Relaxed structures from a DFT study of these cases:
- an O vacancy with added F near the interface of Al2O3 on 4H-SiC(0001)
- an O vacancy near the interface of Al2O3 on 4H-SiC(0001)

They can include metastable forms and reference structures, such as a clean host or a free molecule. Learned potentials proposed many of the starting structures, and made any amorphous part.

A periodic cell (Al50C75FH4O80Si75, charge +1), relaxed in r2SCAN:
285
Lattice="11.0974 0 0 -0.4268 11.0892 0 0.2194 0.2714 24.2736" pbc="T T T"
C 8.167 0.792 0.117
C 10.316 3.077 0.224
C 7.303 3.741 0.206
C 4.271 4.433 0.168
C 6.472 6.651 0.218
C 0.43 8.206 0.197
C 5.573 9.623 0.175
C 0.051 0.089 0.284
C 5.163 1.514 0.308
C 3.42 7.509 0.277
C 8.667 8.911 0.258
C 2.579 10.473 0.281
C 2.203 2.333 0.37
C 1.284 5.234 0.379
C 9.451 5.976 0.422
Si 6.473 0.262 0.794
Si 8.596 2.518 0.784
Si 5.597 3.268 0.834
Si 4.728 6.184 0.758
Si 6.88 8.396 0.781
Si 8.992 10.681 0.845
Si 0.449 1.838 0.879
Si 7.72 5.446 0.892
Si 1.693 7.015 0.862
Si 3.912 9.204 0.897
Si 0.864 9.895 0.875
Si 3.481 1.07 0.975
Si 2.629 4.052 0.996
Si 9.907 7.697 0.978
Si 10.696 4.739 1.051
C 6.459 0.299 2.718
C 8.591 2.524 2.72
C 5.592 3.271 2.744
C 4.725 6.226 2.701
C 6.897 8.44 2.706
C 9.017 10.671 2.747
C 3.463 1.061 2.822
C 0.484 1.806 2.776
C 2.61 4.026 2.844
C 7.723 5.473 2.781
C 1.74 6.971 2.771
C 9.874 7.709 2.835
C 3.88 9.207 2.773
C 0.906 9.928 2.77
C 10.709 4.744 2.881
Si 5.175 7.95 3.347
Si 1.748 0.561 3.412
Si 9.861 1.307 3.384
Si 6.883 2.033 3.353
Si 3.904 2.792 3.43
Si 8.987 4.239 3.423
Si 6.009 4.999 3.378
Si 3.037 5.763 3.407
Si 8.153 7.206 3.393
Si 2.176 8.695 3.403
Si 10.293 9.444 3.409
Si 7.309 10.166 3.361
Si 4.334 10.914 3.403
Si 0.902 3.514 3.455
Si 0.051 6.482 3.454
C 1.753 0.563 5.307
C 9.863 1.31 5.288
C 6.876 2.042 5.266
C 3.895 2.784 5.319
C 0.904 3.518 5.334
C 8.999 4.257 5.312
C 6.012 5.005 5.282
C 3.035 5.752 5.303
C 0.049 6.48 5.332
C 8.153 7.217 5.288
C 5.168 7.957 5.264
C 2.178 8.695 5.3
C 10.296 9.446 5.302
C 7.306 10.172 5.268
C 4.319 10.915 5.295
Si 6.455 0.319 5.89
Si 3.462 1.054 5.925
Si 0.472 1.792 5.932
Si 8.576 2.536 5.911
Si 5.606 3.28 5.911
Si 2.614 4.024 5.933
Si 10.713 4.751 5.94
Si 7.721 5.496 5.913
Si 4.741 6.238 5.912
Si 1.754 6.973 5.938
Si 9.861 7.718 5.919
Si 6.875 8.449 5.89
Si 3.885 9.188 5.908
Si 0.906 9.928 5.933
Si 9.011 10.673 5.903
C 6.45 0.32 7.785
C 3.461 1.058 7.821
C 0.475 1.792 7.818
C 8.574 2.545 7.805
C 5.612 3.288 7.809
C 2.613 4.025 7.819
C 10.712 4.754 7.828
C 7.728 5.508 7.804
C 4.74 6.24 7.808
C 1.748 6.967 7.826
C 9.86 7.724 7.804
C 6.873 8.453 7.781
C 3.876 9.192 7.812
C 0.911 9.922 7.828
C 9.013 10.675 7.797
Si 8.161 0.818 8.396
Si 5.17 1.565 8.409
Si 2.184 2.301 8.442
Si 10.284 3.022 8.437
Si 4.323 4.512 8.439
Si 9.434 6.005 8.441
Si 6.446 6.733 8.429
Si 3.451 7.461 8.443
Si 8.576 8.951 8.417
Si 5.591 9.673 8.384
Si 10.729 11.15 8.441
Si 7.315 3.799 8.451
Si 1.324 5.242 8.462
Si 0.468 8.197 8.455
Si 2.605 10.432 8.482
C 8.147 0.818 10.301
C 5.187 1.572 10.309
C 2.191 2.313 10.328
C 10.271 3.009 10.326
C 4.334 4.502 10.342
C 9.44 6.024 10.32
C 6.441 6.751 10.329
C 3.436 7.459 10.338
C 8.564 8.963 10.316
C 5.585 9.677 10.286
C 10.732 11.135 10.336
C 7.332 3.833 10.377
C 1.316 5.229 10.373
C 0.463 8.184 10.355
C 2.607 10.445 10.433
Si 6.438 0.315 10.726
Si 0.487 1.79 10.904
Si 8.564 2.543 10.922
Si 5.645 3.298 10.934
Si 10.675 4.75 10.947
Si 4.739 6.241 10.941
Si 6.866 8.461 10.897
Si 3.881 9.171 10.938
Si 9.01 10.684 10.907
Si 3.473 1.126 11.017
Si 2.619 4.027 10.96
Si 7.758 5.594 11.022
Si 1.732 6.943 10.978
Si 9.843 7.735 10.962
Si 0.891 9.886 11.008
H 0.519 1.745 12.379
H 4.738 6.231 12.432
O 10.517 4.707 12.533
O 9.022 10.747 12.544
F 5.96 11.208 12.493
O 3.573 1.436 12.594
O 8.451 2.426 12.585
O 5.699 3.215 12.6
O 2.79 4.085 12.632
O 7.836 5.899 12.629
O 1.779 6.894 12.636
O 9.654 7.925 12.617
O 6.793 8.517 12.62
O 4.079 9.102 12.567
O 0.797 9.626 12.65
Al 5.546 9.61 13.308
Al 4.078 2.883 13.53
Al 8.097 7.449 13.577
Al 10.128 9.411 13.73
Al 9.585 1.032 13.76
Al 9.488 4.07 13.77
Al 1.782 8.333 13.82
Al 6.948 2.495 13.853
Al 2.562 5.341 13.981
O 10.393 2.58 14.174
O 10.512 11.085 14.402
O 7.94 1.014 14.585
O 5.278 2.017 14.647
O 7.838 3.837 14.603
O 8.569 8.977 14.608
O 2.558 9.838 14.585
O 3.961 4.355 14.745
O 2.801 6.981 14.771
O 0.262 8.521 14.828
Al 1.165 11.019 14.833
O 2.094 1.625 14.963
O 1.277 4.49 15.006
O 5.425 10.07 15.006
Al 0.766 2.74 15.135
O 9.815 5.258 15.089
O 7.631 6.834 15.237
Al 7.984 5.17 15.776
Al 6.717 11.157 15.815
Al 3.814 9.512 15.888
Al 0.177 5.467 16.036
Al 4.712 1.433 16.19
Al 8.137 8.395 16.257
Al 4.47 4.386 16.434
Al 2.86 7.112 16.535
O 0.61 10.595 16.577
O 10.968 2.329 16.668
O 6.268 4.351 16.745
O 1.01 6.831 16.746
Al 0.365 8.557 16.674
O 4.56 7.926 16.755
O 3.548 11.047 16.797
O 6.373 1.33 16.878
O 2.345 8.818 16.878
O 7.421 10.03 16.948
O 4.063 2.774 17.153
O 9.683 8.408 17.176
O 8.909 5.061 17.347
O 3.282 5.493 17.299
Al 0.281 0.859 17.544
Al 6.848 2.901 17.698
O 0.359 4.642 17.66
O 7.286 7.429 17.708
Al 2.02 10.425 17.748
Al 10.044 3.531 17.777
O 8.534 2.574 18.053
Al 5.615 7.75 18.181
O 1.923 1.06 18.279
Al 1.877 5.169 18.43
Al 8.658 6.489 18.377
Al 3.285 2.127 18.607
O 0.571 9.027 18.61
O 9.713 11.193 18.571
Al 7.112 10.285 18.717
O 5.537 9.45 18.87
Al 9.907 9.071 19.017
O 2.368 3.544 19.224
O 10.608 2.62 19.276
O 6.166 3.439 19.349
O 2.716 9.993 19.281
O 4.614 1.164 19.447
Al 9.164 1.43 19.4
O 9.83 7.233 19.449
O 7.373 0.795 19.55
O 5.35 6.441 19.499
O 8.185 9.281 19.632
O 1.704 6.436 19.691
Al 4.314 10.442 19.671
O 8.126 5.514 19.771
Al 1.794 8.428 19.806
Al 6.471 5.102 19.937
Al 0.991 2.855 20.139
Al 5.916 2.031 20.454
O 3.391 8.146 20.593
Al 9.432 6.28 20.94
O 1.521 1.358 21.007
Al 4.423 6.89 21.043
O 10.208 9.681 20.956
O 9.614 1.132 21.202
O 0.673 4.198 21.198
Al 1.509 5.825 21.438
Al 8.513 9.175 21.428
O 4.514 10.331 21.431
Al 11.161 0.25 21.481
O 1.374 9.109 21.496
O 4.415 2.546 21.584
O 3.424 5.474 21.598
O 11.028 6.848 21.747
O 8.285 7.388 21.736
O 7.202 2.33 21.787
O 6.435 5.134 21.777
O 5.726 7.873 21.842
O 9.246 4.687 22.019
Al 3.026 9.335 22.04
O 7.262 10.353 21.969
Al 2.973 1.438 22.119
Al 8.257 0.935 22.38
Al 7.653 3.95 22.514
Al 0.002 8.531 22.514
Al 5.748 9.591 22.486
Al 3.941 4.064 22.606
Al 6.873 6.775 22.566
Al 10.841 4.214 22.744
O 2.76 10.962 23.03
O 0.414 0.382 23.132
O 3.518 8.046 23.122
O 9.37 9.167 23.119
O 2.602 2.82 23.166
O 1.234 5.259 23.226
H 5.356 1.777 23.487
H 9.725 6.297 23.608

A periodic cell (Al50C75FH4O80Si75, charge -1), relaxed in r2SCAN:
285
Lattice="11.0974 0 0 -0.4268 11.0892 0 0.2194 0.2714 24.2736" pbc="T T T"
C 8.17 0.778 0.119
C 10.325 3.056 0.204
C 7.314 3.73 0.203
C 4.279 4.419 0.164
C 6.478 6.64 0.221
C 0.431 8.19 0.194
C 5.575 9.612 0.173
C 0.051 0.07 0.294
C 5.169 1.5 0.307
C 3.424 7.496 0.271
C 8.668 8.896 0.26
C 2.583 10.457 0.275
C 2.211 2.314 0.365
C 1.288 5.213 0.356
C 9.454 5.963 0.412
Si 6.477 0.248 0.793
Si 8.604 2.503 0.777
Si 5.605 3.255 0.827
Si 4.733 6.172 0.753
Si 1.695 6.998 0.846
Si 6.881 8.386 0.781
Si 8.992 10.666 0.849
Si 0.455 1.821 0.873
Si 7.726 5.434 0.889
Si 3.914 9.192 0.892
Si 0.867 9.879 0.873
Si 3.486 1.054 0.972
Si 2.634 4.036 0.985
Si 10.699 4.721 1.024
Si 9.908 7.683 0.973
C 6.461 0.289 2.715
C 8.595 2.513 2.712
C 5.596 3.261 2.736
C 4.728 6.217 2.695
C 6.897 8.432 2.704
C 9.017 10.659 2.748
C 3.466 1.049 2.817
C 0.487 1.795 2.769
C 2.612 4.015 2.833
C 7.726 5.464 2.775
C 1.742 6.958 2.759
C 9.874 7.698 2.829
C 3.882 9.196 2.768
C 0.908 9.916 2.767
C 10.712 4.732 2.86
Si 6.886 2.022 3.349
Si 5.176 7.942 3.346
Si 1.75 0.55 3.409
Si 9.863 1.296 3.381
Si 3.906 2.781 3.422
Si 0.903 3.505 3.445
Si 8.991 4.229 3.413
Si 6.011 4.989 3.371
Si 3.038 5.752 3.397
Si 0.051 6.469 3.442
Si 8.153 7.199 3.391
Si 2.178 8.683 3.399
Si 10.294 9.433 3.407
Si 7.309 10.157 3.364
Si 4.336 10.904 3.402
C 1.753 0.557 5.299
C 9.863 1.303 5.28
C 6.876 2.034 5.258
C 3.894 2.778 5.307
C 0.903 3.512 5.32
C 9 4.25 5.299
C 6.012 4.998 5.269
C 3.034 5.745 5.289
C 0.046 6.473 5.318
C 8.149 7.215 5.283
C 5.166 7.953 5.258
C 2.179 8.689 5.293
C 10.296 9.441 5.296
C 7.304 10.166 5.265
C 4.319 10.91 5.29
Si 6.453 0.312 5.897
Si 3.462 1.049 5.925
Si 0.472 1.787 5.926
Si 8.575 2.529 5.907
Si 5.606 3.274 5.906
Si 2.612 4.018 5.924
Si 10.711 4.746 5.931
Si 7.72 5.491 5.905
Si 4.741 6.232 5.903
Si 1.752 6.967 5.928
Si 9.857 7.714 5.916
Si 6.87 8.447 5.897
Si 3.886 9.186 5.913
Si 0.906 9.923 5.931
Si 9.009 10.667 5.904
C 6.445 0.318 7.781
C 3.458 1.058 7.81
C 0.473 1.79 7.805
C 8.572 2.541 7.79
C 5.608 3.285 7.792
C 2.609 4.022 7.802
C 10.709 4.752 7.811
C 7.726 5.506 7.785
C 4.739 6.237 7.786
C 1.743 6.965 7.804
C 9.853 7.725 7.794
C 6.863 8.456 7.785
C 3.876 9.194 7.811
C 0.909 9.922 7.819
C 9.007 10.673 7.789
Si 8.151 0.816 8.406
Si 5.169 1.561 8.417
Si 2.183 2.3 8.438
Si 10.281 3.02 8.428
Si 7.312 3.796 8.438
Si 4.319 4.511 8.425
Si 1.321 5.242 8.45
Si 9.43 6.003 8.431
Si 6.445 6.73 8.423
Si 3.447 7.458 8.427
Si 0.465 8.195 8.446
Si 8.566 8.952 8.425
Si 5.585 9.683 8.425
Si 10.722 11.149 8.436
Si 2.603 10.436 8.489
C 8.138 0.823 10.288
C 5.182 1.58 10.292
C 2.185 2.32 10.317
C 10.268 3.012 10.309
C 7.33 3.832 10.345
C 4.324 4.505 10.317
C 1.311 5.234 10.348
C 9.437 6.025 10.3
C 6.44 6.743 10.306
C 3.429 7.453 10.297
C 0.458 8.186 10.332
C 8.548 8.965 10.318
C 5.572 9.694 10.333
C 10.723 11.138 10.32
C 2.602 10.458 10.432
Si 6.431 0.34 10.849
Si 0.483 1.792 10.894
Si 8.559 2.543 10.908
Si 5.639 3.302 10.912
Si 10.676 4.753 10.932
Si 4.733 6.243 10.9
Si 9.836 7.739 10.95
Si 6.841 8.457 10.932
Si 3.862 9.164 10.949
Si 8.995 10.693 10.905
Si 3.481 1.149 11.03
Si 2.611 4.036 10.953
Si 7.759 5.583 11.01
Si 1.73 6.947 10.968
Si 0.882 9.89 10.993
H 0.518 1.747 12.367
H 4.741 6.26 12.402
F 6.432 0.402 12.476
O 10.536 4.713 12.515
O 9.033 10.763 12.535
O 3.574 1.514 12.594
O 8.455 2.469 12.564
O 5.705 3.278 12.564
O 2.774 4.129 12.611
O 7.884 5.843 12.62
O 1.768 6.9 12.617
O 9.658 7.915 12.596
O 6.743 8.349 12.611
O 3.897 8.941 12.558
O 0.773 9.619 12.617
Al 4.12 2.954 13.535
Al 8.108 7.435 13.569
Al 9.465 4.086 13.738
Al 5.188 8.51 13.706
Al 10.145 9.412 13.717
Al 9.588 1.037 13.768
Al 6.949 2.487 13.837
Al 1.828 8.4 13.796
Al 2.523 5.377 13.974
O 10.39 2.598 14.137
O 10.506 11.088 14.398
O 7.998 1.074 14.626
O 7.836 3.848 14.591
O 8.602 8.959 14.591
O 2.495 9.948 14.605
O 5.325 2.195 14.677
O 3.953 4.433 14.701
O 2.729 6.999 14.778
O 0.27 8.527 14.803
Al 1.13 11.083 14.907
O 2.031 1.675 14.991
O 1.261 4.512 15.006
Al 0.721 2.782 15.138
O 9.824 5.251 15.076
O 7.672 6.828 15.241
O 5.158 10.757 15.449
Al 7.989 5.166 15.774
Al 7.194 0.185 15.89
Al 3.81 9.64 15.892
Al 0.173 5.486 16.044
Al 4.862 1.266 16.128
Al 8.128 8.411 16.235
Al 4.49 4.355 16.381
Al 2.869 7.145 16.547
Al 0.365 8.562 16.63
O 0.527 10.626 16.623
O 10.889 2.349 16.661
O 6.299 4.436 16.759
O 0.994 6.849 16.766
O 2.298 8.864 16.854
O 6.479 1.454 16.981
O 4.479 7.915 16.957
O 7.465 10.057 16.95
O 3.344 11.192 17.004
O 4.139 2.731 17.057
O 9.681 8.399 17.181
O 8.953 5.096 17.339
O 3.282 5.464 17.25
Al 0.201 0.895 17.57
Al 6.859 3.005 17.725
O 0.392 4.632 17.666
O 7.29 7.451 17.72
Al 10.056 3.562 17.807
Al 1.916 10.408 17.827
O 8.532 2.681 18.18
Al 5.628 7.762 18.241
O 1.785 1.083 18.404
Al 3.315 2.003 18.421
Al 1.942 5.112 18.404
Al 8.68 6.526 18.355
O 0.571 9.051 18.636
O 9.631 11.204 18.585
Al 7.148 10.314 18.719
O 5.577 9.479 18.91
Al 9.902 9.071 19.003
O 2.457 3.485 19.151
O 10.65 2.592 19.273
O 2.693 9.983 19.343
Al 9.155 1.474 19.439
O 6.166 3.469 19.383
O 4.616 1.162 19.461
O 9.849 7.246 19.456
O 7.386 0.805 19.612
O 5.385 6.444 19.551
O 8.191 9.274 19.647
Al 4.31 10.453 19.645
O 1.732 6.394 19.676
O 8.153 5.529 19.76
Al 1.803 8.394 19.806
Al 1.096 2.764 20.047
Al 6.501 5.115 19.954
Al 5.934 2.021 20.431
O 3.398 8.113 20.6
Al 9.45 6.269 20.925
O 1.545 1.319 21.048
O 10.218 9.683 20.977
Al 4.439 6.874 21.06
O 9.633 1.149 21.232
O 0.752 4.114 21.163
Al 1.531 5.772 21.402
Al 8.524 9.167 21.427
O 4.515 10.317 21.425
Al 11.174 0.251 21.492
O 1.38 9.061 21.506
O 4.453 2.528 21.611
O 3.447 5.451 21.606
O -0.051 6.811 21.738
O 8.308 7.373 21.742
O 7.217 2.329 21.8
O 6.479 5.135 21.795
O 5.74 7.868 21.862
O 9.287 4.652 21.999
Al 3.035 9.317 22.015
O 7.277 10.341 21.987
Al 3.016 1.416 22.103
Al 8.26 0.929 22.377
Al 7.685 3.94 22.509
Al 0.005 8.505 22.503
Al 5.751 9.589 22.476
Al 3.956 4.037 22.601
Al 6.895 6.772 22.57
Al 10.887 4.141 22.69
O 2.768 10.941 23.03
O 0.404 0.345 23.148
O 3.527 8.038 23.119
O 9.372 9.143 23.127
O 2.622 2.789 23.167
O 1.248 5.217 23.203
H 5.363 1.765 23.486
H 9.73 6.275 23.598

A periodic cell (Al50C75FH4O80Si75, net moment 1 μB), relaxed in r2SCAN:
285
Lattice="11.0974 0 0 -0.4268 11.0892 0 0.2194 0.2714 24.2736" pbc="T T T"
C 8.179 0.759 0.122
C 10.335 3.033 0.188
C 7.327 3.717 0.192
C 4.288 4.408 0.165
C 6.487 6.625 0.215
C 0.445 8.172 0.195
C 8.682 8.877 0.248
C 5.585 9.594 0.169
C 0.057 0.047 0.301
C 5.183 1.486 0.307
C 1.295 5.19 0.332
C 3.433 7.482 0.276
C 2.595 10.443 0.278
C 2.22 2.299 0.368
C 9.465 5.946 0.403
Si 6.488 0.231 0.79
Si 8.615 2.487 0.766
Si 5.619 3.243 0.818
Si 4.744 6.158 0.75
Si 1.707 6.975 0.838
Si 6.894 8.37 0.771
Si 9.001 10.648 0.849
Si 0.465 1.803 0.866
Si 7.738 5.42 0.879
Si 3.926 9.177 0.891
Si 0.881 9.862 0.873
Si 3.499 1.041 0.969
Si 2.643 4.022 0.979
Si 10.709 4.7 1.006
Si 9.92 7.664 0.967
C 6.479 0.274 2.713
C 8.614 2.5 2.706
C 5.617 3.25 2.73
C 4.747 6.203 2.693
C 6.918 8.416 2.697
C 9.032 10.642 2.747
C 3.485 1.038 2.814
C 0.502 1.78 2.763
C 2.628 4.006 2.829
C 10.731 4.716 2.849
C 7.745 5.45 2.77
C 1.76 6.939 2.753
C 9.894 7.681 2.824
C 3.902 9.181 2.766
C 0.927 9.899 2.765
Si 6.906 2.01 3.339
Si 5.2 7.926 3.336
Si 1.768 0.537 3.396
Si 9.88 1.282 3.372
Si 3.927 2.774 3.407
Si 0.921 3.491 3.435
Si 9.012 4.216 3.404
Si 6.032 4.978 3.365
Si 3.059 5.74 3.393
Si 0.073 6.452 3.435
Si 8.174 7.182 3.384
Si 2.198 8.666 3.388
Si 10.312 9.416 3.395
Si 7.327 10.14 3.357
Si 4.356 10.89 3.39
C 5.2 7.936 5.249
C 1.776 0.547 5.287
C 9.887 1.291 5.275
C 6.901 2.025 5.253
C 3.922 2.775 5.291
C 0.929 3.501 5.316
C 9.027 4.238 5.296
C 6.041 4.99 5.271
C 3.063 5.736 5.292
C 0.077 6.459 5.318
C 8.181 7.199 5.281
C 2.207 8.674 5.285
C 10.318 9.425 5.284
C 7.33 10.15 5.261
C 4.345 10.897 5.278
Si 6.481 0.299 5.878
Si 3.491 1.048 5.887
Si 0.496 1.776 5.913
Si 8.601 2.519 5.9
Si 5.633 3.268 5.894
Si 2.64 4.008 5.912
Si 10.738 4.733 5.927
Si 7.751 5.478 5.904
Si 4.771 6.223 5.904
Si 1.783 6.957 5.928
Si 9.889 7.7 5.908
Si 6.903 8.429 5.89
Si 3.922 9.165 5.883
Si 0.926 9.908 5.901
Si 9.036 10.653 5.891
C 6.48 0.306 7.766
C 3.496 1.063 7.768
C 0.501 1.783 7.802
C 8.6 2.531 7.791
C 5.638 3.283 7.788
C 2.642 4.013 7.797
C 10.741 4.741 7.815
C 7.765 5.493 7.792
C 4.774 6.23 7.803
C 1.783 6.958 7.822
C 9.895 7.713 7.792
C 6.906 8.435 7.781
C 3.924 9.175 7.78
C 0.935 9.91 7.789
C 9.044 10.661 7.778
Si 8.187 0.8 8.39
Si 5.21 1.555 8.379
Si 2.212 2.292 8.409
Si 10.306 3.011 8.429
Si 7.34 3.786 8.44
Si 4.349 4.505 8.429
Si 1.355 5.226 8.443
Si 9.469 5.998 8.436
Si 6.487 6.712 8.437
Si 3.492 7.456 8.436
Si 0.5 8.191 8.442
Si 8.609 8.939 8.418
Si 5.636 9.666 8.396
Si 2.648 10.426 8.368
Si -0.342 11.142 8.419
C 8.177 0.798 10.271
C 5.221 1.57 10.264
C 2.22 2.305 10.311
C 10.289 3.002 10.32
C 4.345 4.505 10.333
C 1.353 5.215 10.343
C 9.488 6.031 10.313
C 6.493 6.716 10.327
C 8.603 8.956 10.299
C 5.646 9.676 10.309
C 2.653 10.466 10.25
C -0.33 11.131 10.32
C 7.345 3.816 10.362
C 3.482 7.466 10.36
C 0.513 8.199 10.357
Si 6.478 0.317 10.83
Si 3.928 9.222 10.841
Si 3.519 1.101 10.853
Si 0.503 1.787 10.902
Si 8.564 2.514 10.901
Si 5.643 3.29 10.921
Si 10.714 4.747 10.941
Si 0.986 9.919 10.901
Si 9.032 10.669 10.897
Si 2.642 4.014 10.951
Si 7.818 5.559 11.017
Si 4.794 6.234 10.956
Si 1.764 6.926 10.955
Si 9.882 7.76 10.974
Si 6.912 8.431 10.971
H 0.539 1.757 12.379
H 4.774 6.21 12.442
F 6.405 0.354 12.453
O 3.57 1.089 12.532
O 8.352 2.384 12.54
O 10.596 4.707 12.524
O 1.299 9.856 12.545
O 9.061 10.762 12.536
O 5.585 3.173 12.577
O 2.754 3.958 12.636
O 1.749 6.784 12.597
O 9.758 7.988 12.626
O 6.915 8.305 12.568
O 8.046 5.72 12.659
Al 2.908 10.491 13.195
Al 4.019 2.856 13.609
Al 8.076 7.458 13.587
Al 9.466 1.134 13.724
Al 9.298 4.306 13.657
Al 10.039 9.501 13.791
Al 6.873 2.455 13.856
Al 1.838 8.017 13.872
O 3.414 8.908 13.906
O 10.159 2.731 14.129
Al 2.443 5.17 14.06
O 10.43 11.194 14.4
O 7.894 1.038 14.614
O 5.221 2.024 14.649
O 7.702 3.878 14.576
O 8.601 8.95 14.644
O 0.367 8.693 14.728
O 1.844 2.014 14.843
O 3.885 4.312 14.763
O 2.62 6.737 14.866
O 2.589 10.898 14.869
O 9.688 5.413 15.027
Al 1.375 0.357 15.086
Al 0.453 2.954 15.131
O 1.066 4.607 15.056
O 7.517 6.871 15.231
Al 3.718 9.51 15.632
O 5.075 10.618 15.597
Al 7.852 5.202 15.778
Al 6.697 11.23 15.899
Al -0.01 5.582 16.119
Al 4.783 1.205 16.181
Al 8.076 8.407 16.26
Al 4.448 4.383 16.443
Al 2.778 7.116 16.575
Al 0.319 8.654 16.614
O 10.766 2.385 16.664
O 2.276 8.972 16.663
O 0.454 10.786 16.695
O 6.272 4.478 16.781
O 0.893 6.947 16.758
O 4.44 7.884 16.791
O 7.421 10.032 16.949
O 6.445 1.439 16.954
O 4.208 2.779 17.112
O 9.654 8.452 17.154
O 3.66 0.396 17.303
O 8.951 5.143 17.297
O 3.223 5.479 17.294
Al 11.182 1.018 17.729
Al 6.764 2.989 17.741
O 0.324 4.674 17.705
O 7.249 7.441 17.705
Al 9.977 3.595 17.846
Al 1.862 10.459 17.86
O 8.451 2.732 18.246
Al 5.561 7.762 18.159
Al 3.328 1.906 18.386
Al 1.911 5.048 18.45
Al 8.633 6.531 18.372
O 1.66 1.139 18.574
O 0.559 9.075 18.583
O 9.509 11.184 18.597
Al 7.112 10.289 18.724
O 5.519 9.457 18.857
Al 9.866 9.098 19.003
O 2.463 3.453 19.128
O 10.63 2.513 19.219
O 2.686 9.908 19.303
O 6.108 3.467 19.401
O 9.832 7.25 19.434
Al 9.065 1.466 19.473
O 5.345 6.448 19.503
O 7.332 0.778 19.615
O 4.582 1.15 19.573
O 8.136 9.223 19.641
Al 4.283 10.447 19.641
O 8.129 5.516 19.746
O 1.7 6.379 19.661
Al 1.753 8.381 19.826
Al 6.467 5.116 19.942
Al 1.119 2.654 19.986
Al 5.892 2.032 20.478
O 3.33 8.072 20.634
Al 9.453 6.26 20.916
O 10.181 9.689 20.92
Al 4.422 6.863 21.04
O 1.533 1.295 21.111
O 0.752 4.057 21.113
O 9.618 1.149 21.24
Al 1.527 5.73 21.382
Al 8.509 9.144 21.417
O 4.496 10.264 21.416
O 1.343 9.104 21.506
Al 10.733 11.32 21.503
O 3.442 5.433 21.59
O 4.461 2.539 21.656
O -0.043 6.807 21.715
O 8.303 7.35 21.734
O 7.218 2.317 21.799
O 6.472 5.124 21.781
O 5.729 7.841 21.845
O 9.297 4.634 21.973
Al 3.012 9.302 22.028
O 7.269 10.321 21.988
Al 3.024 1.415 22.115
Al 8.252 0.909 22.389
Al 7.69 3.932 22.494
Al 0.008 8.481 22.522
Al 5.738 9.562 22.47
Al 3.95 4.038 22.61
Al 6.886 6.754 22.561
Al 10.899 4.086 22.654
O 2.774 10.935 23.038
O 3.529 8.033 23.129
O 9.381 9.111 23.109
O 0.367 0.274 23.158
O 2.615 2.788 23.174
O 1.244 5.189 23.177
H 5.376 1.75 23.487
H 9.74 6.252 23.589
